First-principles data

r2SCAN gives an O atom (bonded to 2 In and 1 Ga; 3.18 Å from the defect) at an O vacancy with one H 2.5 Å away (charge -1; as H on metal; the missing O was bonded to 3 In and 1 Zn; the metals nearest to the vacant site are In at 1.6 Å, In at 1.8 Å, Zn at 2.7 Å, In at 2.7 Å and In at 3.3 Å) in amorphous mixed oxide of indium, gallium and zinc in the atomic proportions 5:1:3 (remark: such values missed their lab check; a learned potential made the glass; metals trap two of the electrons, and in HSE06 such forms are almost never as stable as charge +1) a nuclear quadrupole coupling constant C_Q of ¹⁷O of 3.58 MHz and an EFG asymmetry parameter η of 0.80.
r2SCAN gives a Zn atom (bonded to 4 O; 3.80 Å from the defect) at an O vacancy with one H 2.2 Å away (charge -1; as H on metal; the missing O was bonded to 1 In, 1 Ga and 1 Zn; the metals nearest to the vacant site are In at 1.6 Å, Ga at 1.7 Å, Zn at 2.5 Å, Zn at 2.7 Å and Ga at 3.7 Å) in amorphous-phase InGaZnO$_4$ (remark: not checked against measurements; a learned potential made the glass; metals trap two of the electrons, and in HSE06 such forms are almost never as stable as charge +1; without the cell's charged background, about 0.2 eV higher per unit of positive charge; with the core hole its sign may differ) an initial-state chemical shift of the Zn 1s binding energy from its mean in the defect-free film of 0.07 eV and a change in the atom's initial-state Zn 1s binding energy on introducing the defect of 0.06 eV.
BEEF-vdW + harmonic transition-state theory on rescaled rev-vdW-DF2 geometries and vibrations gives inward diffusion of P at the TiN(100) surface (1.4 P per nm², inward diffusion, most stable site on the surface to most stable site at 2.15–4.3 Å depth) (remark: not checked against measurements; the saddle leads to a state with a displaced host atom) a lg(k/s⁻¹) at 200 °C of -82.7, a lg(k/s⁻¹) at 300 °C of -66.2 and a lg(k/s⁻¹) at 400 °C of -54.6.
ωB97M-V/SMD//B3LYP-D4 gives TS1 for cleavage of the Si–N bond of SiF$_3$–N(SiH$_3$)$_2$ (silicon nitride cluster model) by aqueous HF (no further explicit waters, etchant at 1 mol/L, associative path; at this point: Si-F forms and H transfer) a Si-N Wiberg bond order (bond to the leaving group) of 0.65, an IAO charge on the central Si atom of 2.07 e, an IAO charge q(N) of the leaving atom of -1.21 e and a WBI of the forming Si–F bond of 0.18.
r2SCAN+rVV10 gives the etch step (*Ge)GeI3 + I2(g) → *GeI + GeI4(g) (I2 breaking the last Ge-Ge back bond; once the site has reacted with 2 HI) on Ge(111) with every top Ge atom bearing a single H (1.25 nm² slab cell) a product-state length of the new Ge-I bond of 2.66 angstrom.
r2SCAN + Landauer transport predicts that Al substituting for Ti at the (131) twin boundary in C54 TiSi$_2$ (1.37 solute atoms per square nanometre, a-axis shortest, c-axis longest) (remark: this method missed its lab check on pure metals' clean boundaries; may not be converged) has a change in specific resistance relative to the clean grain boundary of -0.18 fΩ m², a specific resistance of 1.77 fΩ m², a mean electron reflection probability of 52.4 % and a G/A (Landauer) of 0.2968 ×10¹⁵ S/m².
r2SCAN predicts that tungsten at the coherent heterophase boundary joining the (111) plane of iridium to the (0001) plane of ruthenium (energetically most stable site, one solute per 0.77 nm², matched 1:1 in surface cells, 0° rotated, Ru at 0.5% and 0.5% strain) (remark: an idealized interface, with no sites tried inside the Ru) has a shortest W–Ir interatomic distance involving the solute of 2.69 angstrom, a Bader charge of solute W of 1.35 e and an atomic volume of the W solute (Voronoi) of 14.0 Å^3.
r2SCAN predicts that an O atom (bonded to 2 In and 2 Zn; 3.42 Å from the defect) at an O vacancy holding one H (charge +1; as H on metal; the missing O was bonded to 1 In and 2 Zn; nearest metals Zn at 1.9 Å, In at 1.9 Å, Zn at 2.4 Å, In at 3.4 Å and In at 3.5 Å) in a-InZnO (In:Zn = 2:1) (remark: such values missed their lab check; a learned potential made the glass; the sign means little, as η is near 1) has a nuclear quadrupole coupling constant C_Q of ¹⁷O of 1.52 MHz and an EFG asymmetry parameter η of 0.90.
CCSD(T) with measured sublimation enthalpies and rev-vdW-DF2's formation energy of the solid predicts that the reaction Sc(Me-amd)Cp2(g) + 25/4 [AlH(CH3)2]2(g) → Al3Sc(s) + 2 AlCp(g) + 15/2 Al(CH3)3(g) + C2H4(g) + 2 HCN(g) + 13/2 H2(g) + 5/2 CH4(g) (Me-amd: N,N'-dimethylacetamidinate) has an enthalpy of reaction at 298 K of 9.69 eV.
rev-vdW-DF2//r2SCAN+rVV10 gives the ligand transfer F* + NbCl5 → Cl* + NbFCl4, which hands Cl to a top Zr atom (originally bonded to 5 F and 3 O) on fluorine-terminated m-ZrO$_2$(-111) with a F surface density of 18.0 nm⁻² (1.33 nm² slab cell) (remark: r2SCAN+rVV10 missed its lab check on barriers; a higher saddle may lie on the way; the starting site has a lower form; the surface is metastable, as it has a lower form) an activation barrier relative to the adsorbed state of 0.50 eV, a transition state energy with respect to the separated reactants of -0.07 eV and an activation energy of the reverse reaction, measured from the adsorbed products of 0.03 eV.
DD-PBE0 on HSE06 geometries gives the La$_{Hf}$-Ta$_{Hf}$ complex in ordered Hf$_{0.5}$Zr$_{0.5}$O$_2$ (Pc, monoclinic) (polar orthorhombic phase, Hf and Zr in alternate (001) planes, charge -1, spin 1/2, about C1 symmetry, nucleus: Hf with 7 O at 2.04 to 2.27 Å, 5.11 Å from the atom with the most spin) a site spin magnetisation (Voronoi-cell integration) of 0.000 electrons.
r2SCAN gives a RuAl bicrystal (CsCl structure type) with Ru atoms replaced by Ni at its Σ9 (221)[1-10] symmetric tilt boundary (boundary loaded with 1.25 solute atoms per nm²) (remark: not checked against measurements; the solute's site lies off the boundary plane) a ΔE$_{seg}$, most stable site, referenced to the like site in bulk RuAl (negative for binding) of 0.01 eV.
ωB97X-D3(BJ) predicts that gaseous ScHCpCl has a molecular dipole moment of 3.26 D.
r2SCAN predicts that an added Rh atom in a-As$_2$Se$_3$ (charge state q = +1, lowest-energy site per supercell, averaged over supercells) (remark: this method missed its lab check; a learned potential made the glass; the guest binds to a flaw of the glass in some cells) has a nearest-neighbor distance of Rh of 2.40 angstrom.
DD-RSH-CAM gives Na$_{Al}$ in cubic ordered Ga$_{0.25}$Al$_{0.75}$P (P-43m, cubic) (ordered alloy) a lowest stable charge state of -2 e.
r2SCAN gives the recoil ejection of HCl from the surface of hydroxylated monoclinic HfO2(001), with 7.6 bridging OH per nm², then modified (added HCl: 7.6 per nm²) (HCl kicked as a whole along the outward surface normal, no covalent bonds to the surface, Cl outermost, 1.06 nm² cell, 0 K) (remark: not checked against measurements) an energy required to fully detach neutral HCl without re-optimisation of either fragment of 0.40 eV.
r2SCAN gives Zn-doped polar orthorhombic ZrO$_2$ (Pca2₁) with Zn on 3.12% of cation sites and charge-compensating vacancies on 1.56% of O sites (single-domain (001) epitaxial film at +2% in-plane biaxial strain, single Zr$_{31}$ZnO$_{63}$ SQS, 1 ∥ long axis, 3 ∥ polarization defined relative to the fluorite phase) (remark: not checked against measurements) a piezoelectric constant e$_{33}$ of -1.93 C m⁻², a piezoelectric constant e$_{31}$ of -3.26 C m⁻², a piezoelectric constant e$_{32}$ of -2.22 C m⁻², a piezoelectric constant e$_{15}$ of -0.58 C m⁻² and a piezoelectric constant e$_{24}$ of 0.52 C m⁻².
r2SCAN gives a Ga atom (bonded to 5 O; to 6 O without the defect; 2.20 Å from the defect) at an O vacancy (charge 0; the missing O was bonded to 2 In and 2 Ga; nearest metals Ga at 1.6 Å, In at 2.0 Å, In at 2.2 Å, Ga at 2.2 Å and Zn at 3.5 Å) in amorphous In-Ga-Zn oxide (In:Ga:Zn = 2:3:1) (remark: not checked against measurements; a learned potential made the glass; with the core hole its sign may differ) an initial-state chemical shift of the Ga 1s binding energy from its mean in the defect-free film of -0.06 eV and a change in the atom's initial-state Ga 1s binding energy on introducing the defect of 0.28 eV.
PBEsol predicts that the band of the symmetric C-H stretch of CH3 bonded to Si (3 modes per cell) at the reacting site after the step O-H* + SiMe3(NMe2) → O-SiMe3* + HNMe2 on hydroxylated α-Al2O3(1-102), with 4.1 terminal OH and 4.1 bridging OH per nm² (1.2 nm² cell) (remark: not checked against measurements; the product may have lower forms) has a surface-normal component of the infrared intensity per cell of 2.4 km/mol.
HSE06 on r2SCAN geometries gives an O atom (bonded to 3 Ga; 3.31 Å from the defect) at an O vacancy (charge +2; the missing O was bonded to 3 Ga; nearest metals Ga at 2.2 Å, Ga at 2.6 Å, Ga at 2.9 Å, Ga at 3.1 Å and Ga at 3.1 Å) in a-InGaO (In:Ga = 1:5) (remark: such values missed their lab check; a learned potential made the glass) a nuclear quadrupole coupling constant C_Q of ¹⁷O of 5.39 MHz.
optB88-vdW//rev-vdW-DF2 predicts that the reaction RuCp2* → Ru(Cp)* + (Cp)* on Ru(10-15) precovered with 1.8 (Cp) per nm² (slab cell with a surface area of 1.69 nm²) (remark: the same calculation in rev-vdW-DF2 missed its lab check on clean surfaces' barriers; an adsorbate's ring lies on the surface, and has nearly left its metal) has an energy barrier for the surface reaction from the adsorbed initial state of 0.11 eV.
TASK gives a V_O complex with 2 N replacing 2 neighboring O, near the a-HfO$_2$/a-SiO$_2$ interface (0.3 Å into the a-HfO$_2$ from interface 1) (remark: one site in one model; a metastable level in HSE06; involves a charge at which two N have bonded as N2 or its anion; the defect moves or rebonds away from this site; a nearby site is lower; a lower state of another sort isn't counted; includes a wider rearrangement of the stack; an unsure charge correction; the same calculation in HSE06 missed its lab check) a +4/+3 CTL referenced to the VBM of amorphous HfO$_2$ of 3.99 eV.
DD-PBE0 on HSE06 geometries predicts that Cu on Zn's site next to Li on Zn's site in wurtzite ZnO (P63mc) (charge -1, spin 1/2, about Cs symmetry, nucleus: Zn with 4 O at 1.97 to 1.98 Å, 3.25 Å from the atom with the most spin, mean of 2 alike) (remark: the isotropic part lacks core polarization) has an isotropic part of the zinc-67 hyperfine coupling of 0.98 MHz and a Zn-67 anisotropic HFCC A$_{dip}$ (A∥ = A$_{iso}$ + 2A_dip) of 0.33 MHz.
HSE06 predicts that an O atom (bonded to 2 Si at 1.60 to 1.63 Å with an angle of 158°; 4.6 Å from the defect's centre; 1.3 Å into the amorphous SiO2 from the interface) at an O vacancy with added F (charge +1; 5.7 Å into the amorphous SiO2 from the interface) in a stack of amorphous SiO2 on amorphous InGaZnO4 (remark: one small model of the interface) has a ground-state IAO charge of O of -0.92 e.
HSE06 gives W$_{Zn}$ in inverse spinel zinc orthostannate (P4$_1$22, tetragonal) (site 4a, first coordination shell 6 × O, average site–O distance 2.13 Å) (remark: a lower state may be missing; spin-orbit coupling matters here, and is left out; less sure for a partly filled d or f shell; the host's gap may be too narrow) a (+3/+4) level relative to the valence band maximum of 1.36 eV, a (+3/+4) level's depth below the conduction band minimum of 1.95 eV, a (+2/+3) level relative to the valence band maximum of 2.27 eV and a (+2/+3) level's depth below the conduction band minimum of 1.04 eV.
DD-r2SCAN predicts that the Be$_{Ga}$-Mg$_{Ga}$ complex in β-gallium(III) oxide (C2/m, monoclinic) (ground-state configuration in each charge state) (remark: the supercell may bias an open shell's anisotropy; not checked against measurements) has a minimum principal component of the elastic dipole tensor, charge state -1, Fermi level at the valence band maximum (positive for expansion) of -8.1 eV, an elastic dipole P$_{mid}$ (intermediate eigenvalue, positive for outward expansion of the crystal), charge -1, E$_F$ = VBM of -3.0 eV and a maximum principal elastic dipole, charge -1, E$_F$ − E$_{VBM}$ = 0 (positive for expansion) of -0.6 eV.
HSE06 predicts that the B$_{Si}$-Se$_{Si}$ complex in silicon (charge 0, spin 1/2, about Cs symmetry, nucleus: Si with 4 Si at 2.36 Å, 8.07 Å from the atom with the most spin, mean of 2 alike) (remark: probably depends on the cell's size) has a site spin magnetisation (Voronoi-cell integration) of 0.005 electrons, a s-projected spin magnetization within the atom's PAW sphere of 0.001 electrons and a p-projected spin magnetization within the atom's PAW sphere of 0.001 electrons.
optB88-vdW//rev-vdW-DF2 gives HCOOH* → CHOH* + O* on Cp-precovered Ir(211) (1.6 Cp/nm²) (slab cell with a surface area of 1.82 nm²) (remark: the same calculation in rev-vdW-DF2 missed its lab check on clean surfaces' barriers; any barrier to entering the layer is left out) an apparent activation barrier, referenced to the gas-phase reactant of -0.49 eV.
HISS gives Ag$_{Si}$ in 3C-silicon carbide (F-43m, cubic) (N↑ − N↓ equivalent to 2 μB at q = -1 and 1 μB at q = -2) (remark: the spin is unsure; such barriers missed their lab check, and real ones can be far lower) a Marcus activation energy for electron capture by the defect in charge state -1 of 0.01 eV.
r2SCAN with a full core hole predicts that an O atom (neighbours Ga at 1.81 Å (which has 4 O), Zn at 1.96 Å (4 O), Zn at 2.13 Å (6 O)) in amorphous Ga-Zn oxide (Ga:Zn = 5:1) (defect-free, quenched sample 5, 1 eV broadening, energy scale calibrated to ZnO's measured peak) (remark: not checked against measurements; a learned potential made the glass) has an O K-edge σ$_{abs}$ at peak 1 of 4 of 0.95 Mb, a maximum cross-section σ$_{max}$ of O K-edge absorption peak 2 of 4 of 0.95 Mb, an O K-edge XANES peak cross-section (peak 3 of 4) of 0.57 Mb and a σ$_{peak}$ (O K-edge, peak 4 of 4) of 0.37 Mb.
B3LYP-D4/C-PCM with no outer waters predicts that [TiO(C$_4$H$_6$O$_5$)(H$_2$O)$_4$]²⁺ in aqueous solution (distorted octahedral, singlet, ligand bound by 1 carboxyl O, protonated at alcohol O and carboxyl O ×2; ligand, in any protonation state: L-malate) has a d(O–H) of the most positively charged hydrogen of 0.973 angstrom, a zero-point energy (ZPE) of 563.8 kJ mol⁻¹ and a Ti coordination number of 6.
r2SCAN gives an In atom (neighbours O at 2.13, 2.19, 2.19, 2.22 and 2.23 Å; H at 1.97 Å; nearest metal Zn at 2.96 Å; 1.97 Å from the defect) at an O vacancy holding one H (charge +1; as H on metal; the missing O was bonded to 4 In; nearest metals In at 2.1 Å, In at 2.2 Å, In at 2.4 Å, In at 2.7 Å and Zn at 3.0 Å) in amorphous mixed oxide of indium, gallium and zinc in the atomic proportions 2:1:3 (remark: not checked against measurements; a learned potential made the glass; without the cell's charged background, about 0.2 eV higher per unit of positive charge; with the core hole its sign may differ) an initial-state chemical shift of the In 1s binding energy from its mean in the defect-free film of -0.04 eV and a change in the atom's initial-state In 1s binding energy on introducing the defect of 0.34 eV.